Calculations on tetragonal Pt9MgSb2 (space group P4/mmm) with r²SCAN yield a bulk modulus of 206 GPa. Calculations on BaPd2F6 (space group I4/mmm) with r2SCAN shifted to the HSE06 gap yield a calculated onset above band gap of 0.00 eV, an onset of direct absorption at 10 per μm of 2.62 eV, a direct absorption at 589 nm of 0.00 per μm and an efficiency of an ideal solar cell 0.5 μm thick by direct absorption of 10.4 %.